Within r2SCAN meta-GGA, wurtz-stannite Ag2CdS4Sn is found to have an electron effective mass m* of 0.13 mₑ.
Within r2SCAN meta-GGA, Cd2Ge2P3As [C2] is found to have an electron effective mass m* of 0.08 mₑ.
Within PBEsol+D3(BJ), AlGaMgS3Te [P1] is found to have an electron effective mass m* of 0.40 mₑ.
As3Cd2SbSi2 [C2] was studied in DFT (PBEsol), where its electron effective mass m* equals 0.04 mₑ.
Ag4Se4Si [Cm] was studied in r2SCAN+D3(BJ), where its electron effective mass m* equals 0.24 mₑ.
NiS6F2 [C2/m] was studied in r2SCAN+rVV10 (remark: not the ground state), where its electron effective mass m* equals 1.10 mₑ.
Within HLE17, Ag2S4SiZn [Fmm2] is found to have an electron effective mass m* of 0.28 mₑ.
Within DFT (PBEsol), Cs5F4H [I4/m] (remark: doubtful) is found to have an electron effective mass m* of 0.65 mₑ.
Within HSE06 hybrid DFT, AlCdCuHgSe4 [I-4] is found to have an electron effective mass m* of 0.11 mₑ.
BaAu2SnSe4 [I222] was studied in r2SCAN meta-GGA (remark: doubtful), where its electron effective mass m* equals 0.39 mₑ.
Within HSE06 hybrid DFT, AsBa2H [P4/nmm] is found to have an electron effective mass m* of 0.29 mₑ.
Within HSEsol+SOC, AgBiOSe [P4/nmm] is found to have an electron effective mass m* of 0.18 mₑ.
O4Sc2Sr [Cmcm] was studied in DFT (PBEsol), where its electron effective mass m* equals 0.74 mₑ.
Br2Li4NNa [R-3m] was studied in r2SCAN+D3(BJ)-ATM, where its electron effective mass m* equals 0.34 mₑ.
Within DFT (PBEsol), Cd5SSeTe3 [Cm] is found to have an electron effective mass m* of 0.05 mₑ.
Cl6MnSnTl2 [R-3] was studied in DFT (PBEsol) (remark: not the ground state), where its electron effective mass m* equals 0.89 mₑ.
B3O15P3PbSr2 [C2] was studied in DFT (PBEsol) (remark: doubtful), where its electron effective mass m* equals 2.16 mₑ.
AgLaSe3Sr [P21/m] was studied in DFT (PBEsol), where its electron effective mass m* equals 0.33 mₑ.
Within DFT (PBEsol), CaCl2Cs2I2 [I4/mmm] is found to have an electron effective mass m* of 0.46 mₑ.
Within rev-vdW-DF2, Br4I2K2Ti [C2/m] (remark: doubtful) is found to have an electron effective mass m* of 2.04 mₑ.
BaMg2NO8P [P3] was studied in r2SCAN meta-GGA, where its electron effective mass m* equals 0.53 mₑ.
Within MGGAC, Al2AsInP2 [P63mc] is found to have an electron effective mass m* of 0.37 mₑ.
Within DFT (PBEsol), MgGa2HfO6 [R3] is found to have an electron effective mass m* of 0.36 mₑ.
Within r2SCAN+rVV10, Pt2SSe7Sn2 [Cm] is found to have an electron effective mass m* of 0.46 mₑ.
Within MS-PBEl, Al4Si2SeS [I-4] is found to have an electron effective mass m* of 0.41 mₑ.
Bi3K2Mg4Rb2Sb [I4mm] was studied in DFT (PBEsol), where its electron effective mass m* equals 0.08 mₑ.
Within BEEF-vdW, MgAg2TiS4 [I-4] (remark: doubtful) is found to have an electron effective mass m* of 1.17 mₑ.
Ga2Ge2O7 [C2/m] was studied in DFT (PBEsol), where its electron effective mass m* equals 0.26 mₑ.
Ba3Sr5Bi8O20 [Pm] was studied in DFT (PBEsol), where its electron effective mass m* equals 0.59 mₑ.
Within AM05, CaMg2O8P2 [P-3] is found to have an electron effective mass m* of 0.49 mₑ.
Within r2SCAN meta-GGA, Cd3STe3Zn [Amm2] is found to have an electron effective mass m* of 0.11 mₑ.
Within AK13, RbLiTe [P4/nmm] is found to have an electron effective mass m* of 0.73 mₑ.